Computed values

formula  space group  case  theory  (0001) out-of-plane strain [%]
NbMoTe4  P-6m2  +2.4% biaxial strain in the (0001) plane  rev-vdW-DF2  -1.261
YSc2In2N5  R3m  +2.4% biaxial strain in the (0001) plane  LDA  -1.369
trigonal MnFePtNi9  P3m1  -2.4% equibiaxial strain in (0001)  PBEsol  1.479
trigonal ScGe2SbTe5  P3m1  +1% equibiaxial strain in (0001)  rev-vdW-DF2  -0.786
3R-MoSSe  -  -1% equibiaxial strain in (0001)  PBE+D3(BJ)  0.582
rhombohedral PtNiTe2  R3m  +0.8% equibiaxial strain in (0001)  PBEsol  -1.023
trigonal PdNi6Cu2Sn3  P-3m1  -4.5% equibiaxial strain in (0001)  PBEsol  4.457
hexagonal BiTaSe4  P-6m2  -3% equibiaxial strain in (0001)  PBE+D3(BJ)  1.728